Computed values

| crystal | symmetry | case | method | remark | result |
|---|---|---|---|---|---|
| rutile SnO2 | P42/mnm | N on O's site, net spin 0 μB at charge +5 and 1 μB at charge +4 | HSE06 | it has rearranged away from the named sites; the same atoms are lower as another defect; an unsure charge correction; from an extrapolated curve; such barriers missed their lab check, and real ones can be far lower | classical barrier for electron capture at charge state +5 (configuration-coordinate diagram) 0.16 eV |
| ordered Hf0.5Zr0.5O2 | Pc | Si–C complex (Si_Hf–C_O), polar orthorhombic phase, Hf and Zr in alternate (001) planes, charge +1, spin 1/2, on the O site with 2 Hf and 1 Zr at a mean 2.11 Å, about C1 symmetry, nucleus: Zr with 7 O at 2.02 to 2.87 Å and 1 C at 2.45 Å, 2.45 Å from the atom with the most spin | DD-PBE0 on HSE06 geometries | the isotropic part is numerically unsure by about 3 MHz; the isotropic part lacks core polarization | isotropic component of the ⁹¹Zr hyperfine tensor 14.1 MHz |
| rocksalt MgO | - | N–Ga complex (N_O–Ga_Mg), global-minimum configuration found for each charge state | HSE06 | the supercell may bias an open shell's anisotropy; not checked against measurements | lowest principal value of the force dipole tensor at defect charge q = +1, Fermi level at the top of the valence band (positive when it dilates the crystal) -0.5 eV; middle principal elastic dipole moment at charge +1, Fermi level at VBM (sign convention: positive expands the crystal) 1.3 eV; largest elastic dipole eigenvalue at charge +1, Fermi energy at the valence-band maximum (positive if the lattice expands) 5.9 eV |
| hexagonal La2O3 | P-3m1 | N on O's site next to a vacancy of O, charge 0, spin 1/2, on the O site with 6 La at a mean 2.73 Å and the O site with 4 La at a mean 2.39 Å, about Cs symmetry, nucleus: O with 4 La at 2.30 to 2.45 Å, 2.3 Å from the atom with the most spin | r2SCAN on HSE06 geometries | in a test radical the isotropic part was over 25% off the all-electron value | isotropic ¹⁷O hyperfine constant A_iso -5.11 MHz; anisotropic ¹⁷O hyperfine coupling constant b (A∥ = a + 2b) -0.76 MHz |
| RuO2 | P4_2/mnm | V_O–B complex, B at a site neighboring 4 O | r²SCAN | run without spin, though r2SCAN would give the crystal moments | d_min(B-O) 1.48 Å; separation between B and the nearest non-vacant O site of the ideal lattice 1.78 Å; distance from B to the nearest O vacancy 2.8 Å |
| alpha-quartz SiO2 | P3_221 | Cu–Zr complex (Cu_i–Zr_Si), charge +2, spin 1/2, about C1 symmetry, nucleus: O with 1 Si at 1.65 Å, 1 Zr at 2.03 Å and 1 Cu at 2.05 Å, 2.05 Å from the atom with the most spin | r2SCAN on HSE06 geometries | in a test radical the isotropic part was over 25% off the all-electron value | isotropic ¹⁷O hyperfine constant A_iso -41.8 MHz; anisotropic ¹⁷O hyperfine coupling constant b (A∥ = a + 2b) -13.7 MHz |
| beta-Si3N4 | - | Rh on the Si site (Rh_Si), charge -2, spin 3/2, about Cs symmetry, nucleus: N with 2 Si at 1.65 Å and 1 Rh at 2.07 Å, 2.07 Å from the atom with the most spin | HSE06 | - | isotropic hyperfine parameter A_iso of ¹⁴N 12.3 MHz; nitrogen-14 anisotropic hyperfine parameter (A∥ − a)/2 1.11 MHz; C_Q(¹⁴N) -1.75 MHz; η_Q 0.20; Voronoi atomic spin population ρ 0.136 electrons; PAW-sphere s spin population of the atom 0.013 electrons |
| Rh(cyclo[CCHCHCHCH])(cod) adsorbed on Rh(100) | - | cod: 1,5-cyclooctadiene | optB88-vdW//rev-vdW-DF2 | the same calculation in rev-vdW-DF2 missed its lab check; an adsorbate's ring lies on the surface, and has nearly left its metal | ΔE_f (vs. Rh(s), CH4(g), H2(g)) 10.29 eV |
| amorphous 1:2:1 indium-gallium-zinc oxide | - | O atom (neighbours Ga at 1.82 Å (which has 4 O), Ga at 1.88 Å (4 O), Zn at 2.03 Å (5 O); 3.13 Å from the defect) at an O vacancy (charge 0; the missing O was bonded to 2 Ga and 1 Zn; nearest metals Ga at 1.6 Å, Ga at 1.9 Å, Zn at 2.6 Å, Ga at 3.0 Å and Ga at 3.1 Å) | r²SCAN | not checked against measurements; a learned potential made the glass; with the core hole its sign may differ | initial-state O 1s core-level binding energy shift relative to the O average in the defect-free film 0.14 eV; O 1s binding energy shift in the initial-state approximation, relative to the same atom without the defect -0.45 eV |
| aqueous-phase reaction of HF2⁻ with Ge(OH)2F-GeH3 (Ge cluster model) that breaks the Ge-Ge bond | - | plus 3 explicit H2O, etchant conc. 1 M, proceeding associatively | PBE0-D3(BJ)/SMD//B3LYP-D4 | this method missed its lab check; the vibrations don't confirm a saddle | free energy of the Ge–F bond-forming transition state TS1 relative to the isolated reactants at 25 °C 31.8 kJ/mol |
| 3C-GaP | - | S–O complex (S_P–O_P), charge +1, spin 1/2, about Cs symmetry, nucleus: P with 4 Ga at 2.36 to 2.37 Å, 9.81 Å from the atom with the most spin | DD-PBE0 on HSE06 geometries | this charge is never the stable one; the isotropic part lacks core polarization | A_iso(³¹P) 7.57 MHz; anisotropic part of the ³¹P hyperfine tensor, (A∥ − a_iso)/2 1.36 MHz |
| AlN(0001) surface with NH2 on 75 % of the outermost Al atoms and NH3 on the remaining 25 % | - | recoil ejection of Al(NH3) from the surface, outward normal recoil of the entire Al(NH3) group, E = 23.66 eV (3 Al-N bonds to the substrate, Al depth 2.54 Å from the topmost atom), 1.00 nm² lateral cell, 0 K, 1 trajectory, ejected fragment = kicked atoms + ligands carried along − any that split off | r2SCAN molecular dynamics | - | m_sph of the departing fragment at t = 44.68 fs 0.00 Bohr magnetons; m_sph of the departing fragment at t = 52.27 fs 0.00 Bohr magnetons; m_sph of the departing fragment at t = 60.22 fs 0.00 Bohr magnetons; m_sph of the departing fragment at t = 88.57 fs 0.05 Bohr magnetons; m_sph of the departing fragment at t = 105.07 fs 0.09 Bohr magnetons |
| hydroxylated β-Ga2O3(010) surface with 5.8 terminal and 5.8 bridging OH groups per nm² | - | O atom (in C2H6GaO3; bonded to O and C) of the adsorbed product of the step O-GaMe2* + O3 → O-GaMe(OOOMe)* (earlier: GaMe3 binds at O-H and loses Me as CH4), surface concentration Γ = 0.73 nm⁻² | HSE06 ΔSCF on r2SCAN+rVV10 geometries | not checked against measurements; the product may have lower forms; less sure, as electrons probably drifted into a level that the hole pulls down | O 1s core-level shift (CLS) from O bonded to O in the free O3 molecule -2.78 eV |
| interstitial Co in amorphous Sc2O3 | - | +2 charge state, average over supercells | PBEsol on r2SCAN geometries | not checked against measurements; a learned potential made the glass | barrier to diffuse 10 Å from its lowest-energy site 1.58 eV |
| bare, unpassivated (110) GaAs | - | N atom (bonded to 3 H, and to Ga of the surface) of intact adsorbed NH3, surface concentration Γ = 0.74 nm⁻² | HSE06 ΔSCF on r2SCAN+rVV10 geometries | not checked against measurements | N 1s binding energy shift relative to N bonded to 3 H in gas-phase NH3 -0.12 eV |
| gas-phase reaction Si(OCH3)3(CH2CH2CH3) + Si(OH)(OSiH3)3 → Si(OH)(OCH3)2(CH2CH2CH3) + Si(OCH3)(OSiH3)3 | - | second reactant: a molecular model of a lone silanol; surface modeled: silica | r2SCAN-D4//ωB97X-D3(BJ) | not checked against measurements; one step's saddle wasn't found in DFT | TS enthalpy at 298 K relative to separated reactants (singlet pathway, step 1 of 2) 53.9 kJ/mol |
| CH3CHCHC/RuAl(110) with mixed Al/Ru termination | - | - | optB88-vdW//rev-vdW-DF2 | the same calculation in rev-vdW-DF2 missed its lab check | ΔE_form (ref. CH4(g) and H2(g)) 3.18 eV |
| monoclinic HfO2 | P21/c | N on O's site next to Ta on Hf's site, on the O site with 4 Hf neighbours at a mean 2.20 Å, net spin 0 μB at charge 0 and 1 μB at charge -1 | DD-r2SCAN | - | mass-weighted lattice relaxation ΔQ between the 0 and -1 charge states 1.49 amu^½ Å; maximum atomic displacement between charge states 0 and -1 0.13 Å |
| h-BN | P6_3/mmc | Mg–C complex (Mg_B–C_B), at the measured lattice, charge -1, spin 1/2, about C1 symmetry, nucleus: N with 1 C at 1.43 Å and 2 B at 1.44 to 1.51 Å, 1.43 Å from the atom with the most spin | HSE06 | this charge is never the stable one | smallest-magnitude principal value of the ¹⁴N hyperfine tensor -5.03 MHz; ¹⁴N principal hyperfine coupling constant (middle by magnitude) -6.06 MHz; A(¹⁴N) principal value (largest in magnitude) -6.26 MHz; core-polarization contribution to the ¹⁴N isotropic hyperfine coupling constant 0.86 MHz |
| gas-phase pre-insertion complex of SiH2Cl2 and GeH2 leading to GeH2ClSiH2Cl | - | singlet spin state | PBE0-D3(BJ)//ωB97X-D3(BJ) | not checked against measurements | enthalpy relative to the separated reactants at 298 K -41.8 kJ/mol |
| dimerized (100) surface of Si0.5Ge0.5 with (2×1) periodicity and one hydrogen atom adsorbed on each dimer atom | - | surface Si atom (bonded to 2 Si and Ge, and to Al of the adsorbate; level with the adsorbate-free surface's top heavy atom) beside the adsorbed product of the step Si-H* + AlMe2(OiPr) → Si-AlMe(OiPr)* + CH4, surface concentration Γ = 0.82 nm⁻² | r2SCAN+rVV10 | one random arrangement of the alloy; the product may have lower forms | length of the Si–Si bond 2.36 Å; interatomic distance between bonded Si and Ge atoms 2.47 Å; length of the Si-Al bond to the adsorbed species 2.45 Å |
| the aqueous cleavage of the Si-C bond of Si(OH)F2-CH3 (a cluster model of a low-k organosilicate) by F⁻ with NH4⁺ | - | 3 further explicit waters, etchant at 1 mol/L, its parts already together, associative path | DLPNO-CCSD(T)/CBS//B3LYP-D4 plus ωB97M-V/SMD solvation | this method missed its lab check; the change with temperature is unreliable | log10 of the per-bond transition state theory rate in s⁻¹ at 80 °C with 1 M preformed etchant complex -12.5 |
| wurtzite ZnO | P6_3mc | vacancy–S complex (Va_Zn–S_O), charge +1, spin 1/2, about C1 symmetry, nucleus: O with 1 S at 1.63 Å and 2 Zn at 2.09 to 2.14 Å, 1.63 Å from the atom with the most spin | DD-PBE0 on HSE06 geometries | - | isotropic ¹⁷O hyperfine constant A_iso -9.53 MHz; anisotropic ¹⁷O hyperfine coupling constant b (A∥ = a + 2b) -16.4 MHz; e²qQ/h for ¹⁷O -10.5 MHz; Voronoi atomic spin population ρ 0.087 electrons |
| O interstitial near the SiO2/4H-SiC(11-20) interface | - | 7.4 Å into the 4H-SiC from interface 2, bonded to 1 C + 2 Si at charge +2, bonded to 4 Si at charge -2, Fermi level at the VBM of 4H-SiC, against O2 molecules | r²SCAN | one site in one model; a lower electronic state wasn't relaxed; not checked against measurements | formation energy (q = +2) 1.44 eV |
| wurtzite GaN | - | Fe interstitial (Fe_i), 1 × 10^20 defects per cm^3, each with charge +3 and 5 unpaired electrons, no phonon scattering by free carriers | HSE06 (partly with r2SCAN force constants) + T-matrix and Boltzmann transport | the same calculation in r2SCAN missed its lab check on dopants that give free carriers; the defect's scattering is probably a little low; leaves out scattering by the defect's spin or reorientation | mean inverse phonon lifetime at 1 THz from defect-induced force-constant changes alone 0.072 ns⁻¹; mean inverse phonon lifetime at 1.5 THz from defect-induced force-constant changes alone 0.46 ns⁻¹; mean inverse phonon lifetime at 2 THz from defect-induced force-constant changes alone 2.0 ns⁻¹; mean inverse phonon lifetime at 3 THz from defect-induced force-constant changes alone 76 ns⁻¹; mean inverse phonon lifetime at 4 THz from defect-induced force-constant changes alone 120 ns⁻¹; mean inverse phonon lifetime at 6 THz from defect-induced force-constant changes alone 140 ns⁻¹ |
| Ta2N | P-3m1 | free-standing (10-10) slab, 0.71 nm thick,, atomic layers: 8, termination: Ta on both faces, as-cut spacing to next Ta layer: 0.89 Å | r²SCAN | magnetic here, unlike the bulk, perhaps spuriously; functionals differ widely on its moments | electronic density of states at the Fermi energy, N(E_F) 0.597 states/(eV atom) |
| amorphous 3:1:1 indium-gallium-zinc oxide | - | O atom (bonded to 3 In and 1 Zn; 3.58 Å from the defect) at an O vacancy (charge 0; the missing O was bonded to 2 In and 2 Zn; nearest metals Zn at 1.6 Å, Zn at 1.8 Å, In at 1.8 Å, In at 2.5 Å and Zn at 3.7 Å) | r²SCAN | such values missed their lab check; a learned potential made the glass | C_Q(¹⁷O) -1.81 MHz; asymmetry parameter η of the electric field gradient tensor 0.60 |
| SiH(SiH3)F-H + HO2⁻ reaction (aqueous Si-H oxidation, cluster model of Si) | - | 3 extra explicit H2O, [etchant] = 1 M, multistep oxidation pathway | r2SCAN-D4/SMD//B3LYP-D4 | this method missed its lab check; no saddle was found, so a constrained structure stands in for it | free energy of the Si–O bond-forming transition state TS1 relative to the isolated reactants at 25 °C 18.2 kJ/mol |
| amorphous gallium-zinc oxide (1:1 Ga:Zn) | - | Zn atom (neighbours O at 1.88, 1.95, 2.03 and 2.10 Å; nearest metal Zn at 2.88 Å), pristine structure from quench run 8 | LAK ΔSCF on r2SCAN geometries | not checked against measurements; a learned potential made the glass | Zn 2p core-level binding energy shift relative to the Zn average in the defect-free film -0.04 eV |
| cyclo[CCHCHCHCH] on Ir(111) at a preadsorbed N coverage of 3.9 nm⁻² | - | slab cell with a surface area of 1.03 nm² | optB88-vdW//rev-vdW-DF2 | the same calculation in rev-vdW-DF2 missed its lab check on clean surfaces | ΔE_form (ref. CH4(g) and H2(g)) 5.23 eV; shift in adsorption energy vs. the clean surface (positive if weaker) 0.29 eV |
| AlSb | F-43m | tensile axis ∥ [110], all other σ_ij = 0 | r²SCAN | - | d_min(Al–Sb) at peak stress (neighbor pairs of the unstrained lattice) 2.66 Å; maximum Al–Sb bond length at peak stress (bonds as defined in the unstrained crystal) 2.94 Å |
| O vacancy near the interface of SiO2 on relaxed Si0.25Ge0.75(001) | - | 0.0 Å deep in amorphous SiO2 from interface 1, site coordinated to 2 Si, E_F = 0 measured from the Si0.25Ge0.75 VBM, molecular O2 reference | r²SCAN | one site in one model; not checked against measurements | formation energy (q = 0) 4.75 eV; formation energy (q = -1) 7.78 eV; formation energy (q = -2) 8.63 eV |